Computed values

Within r2SCAN+rVV10, the etch step (*Si)3Si(CH3) + HCl(g) → (*Si)2SiCl(CH3) + *SiH (HCl breaking the Si-Si back bond) on hydrogen-terminated silicon (111) with one Si-H bond per top-layer atom (1.15 nm² slab model) is found to have a zero-point vibrational energy (ZPVE) correction to the barrier height from the adsorbed state of -0.04 eV, a zero-point energy difference, transition state minus isolated reactants of -0.02 eV, a zero-point vibrational energy (ZPVE) correction to the pre-reaction adsorption energy of 0.02 eV and a zero-point vibrational energy (ZPVE) contribution to the reaction energy from isolated reactants to product of 0.08 eV.
The reaction Sb(CH3)3(g) → Sb(CH3)2* + CH3* (dissociative adsorption; Sb(CH3)2 goes to the Ga atom and CH3 to the As atom) at the two atoms of one dimer (bare Ga and bare As) on c(4×4)α reconstruction of clean GaAs(001) (dimer at the centre of its block, simulation cell of 1.28 nm²) was studied in r2SCAN+rVV10, where its ZPE(TS) − ZPE(adsorbed state) equals -0.17 eV, its zero-point vibrational contribution to the energy of the activated complex, relative to the separated reactants equals -0.12 eV, its zero-point vibrational energy (ZPVE) correction to the adsorption energy of the reactant before it reacts equals 0.05 eV and its zero-point correction to ΔE_rxn, from the separated reactants to the product equals 0.05 eV.
Within r2SCAN+rVV10, the ligand transfer O* + BF3 → O-BF2* + F*, which hands F to a top Si atom (originally bonded to 4 O) on amorphous SiO2 with 1.4 free OH groups per square nanometre (A = 1.45 nm² per surface cell) (remark: one patch of a glass that a learned potential made; the site is in a strained three-membered ring; the surface is metastable, as it has a lower form) is found to have a ΔE_ZPE for the barrier measured from the adsorbed state of 0.00 eV, a zero-point contribution to the energy of the transition state above the separated reactants of 0.02 eV, a ΔZPE_ads (before reaction) of 0.02 eV and a change in zero-point energy from the separated reactants to the product of 0.05 eV.
The reaction N-H* + SiHCl3 → N-SiHCl2* + HCl (first ligand exchange) on β-phase Si3N4(0001) with surface group densities of 6.0 nm⁻² (NH2) and 6.0 nm⁻² (NH) (lateral cell area of 1.50 nm²) was studied in r2SCAN+rVV10, where its ZPE(TS) − ZPE(adsorbed state) equals -0.08 eV and its zero-point vibrational energy (ZPVE) correction to the adsorption energy of the reactant before it reacts equals 0.02 eV.
Within r2SCAN+rVV10, the reaction SiH2Cl* → SiHCl* + H* (decomposition of an adsorbed fragment; the group's H moves to a surface Ge atom that is three or more bonds from its site, and its Si atom bonds to a surface Ge atom that is two bonds from its site) at the two atoms of one dimer (Ge-SiH2Cl and Ge-Cl) on otherwise clean Ge(001)-2×1 under −1.5% in-plane strain (lateral cell area of 2.48 nm²) (remark: other bonds change too; the reference surface relaxed to a lower form; the surface rearranged as it relaxed) is found to have a ZPE contribution to the activation energy of -0.06 eV.
Within r2SCAN+rVV10, the etch step (*Ge)2(*GeH)Si(OH) + H2O(g) + H2O(g) → (*Ge)(*GeH)Si(OH)2 + *GeH + H2O(g) (H2O breaking the Si-Ge back bond, with a second H2O as the proton's relay) on OH/H-terminated Si0.5Ge0.5(100) (OH on Si and H on Ge in each dimer, alternating sides of the row) (central Si with r(Si–O) = 1.66 Å and r(Si–Ge) = 2.39, 2.39, 2.46 Å before reaction, scissile bond 2.39 Å, A_cell = 1.22 nm²) (remark: one random arrangement of the alloy) is found to have a zero-point vibrational energy (ZPVE) correction to the barrier height from the adsorbed state of -0.13 eV, a zero-point energy difference, transition state minus isolated reactants of 0.07 eV, a ΔE_ZPE (coadsorption of both molecules, before reaction) of 0.20 eV and a vibrational zero-point energy of the separated products relative to that of the separated reactants of 0.01 eV.
The reaction O-Ti(OiPr)3* + H2O → O-Ti(OH)(OiPr)2* + iPrOH (co-reactant's ligand exchange; following O-H* + Ti(OiPr)4 → O-Ti(OiPr)3* + iPrOH; the grafted Ti is bonded to two O and one OH of the surface) on hydroxylated monoclinic ZrO2(001), with 7.5 bridging OH per nm² (1.07 nm² cell) was studied in r2SCAN+rVV10, where its ZPE contribution to E_a (from the adsorbed state) equals 0.00 eV, its zero-point correction to E_TS − E(separated reactants) equals 0.11 eV, its ΔZPE of adsorption prior to reaction equals 0.11 eV and its vibrational zero-point energy of the separated products relative to the separated reactants equals 0.11 eV.
Within r2SCAN+rVV10, the ligand transfer O* + SOF2 → O-SOF* + F*, which hands F to a top Hf atom (originally bonded to 6 O) on adsorbate-free m-HfO2(-111) (A = 1.31 nm² per surface cell) is found to have a ΔE_ZPE for the barrier measured from the adsorbed state of -0.01 eV, a zero-point contribution to the energy of the transition state above the separated reactants of 0.02 eV, a ΔZPE_ads (before reaction) of 0.03 eV and a change in zero-point energy from the separated reactants to the product of 0.06 eV.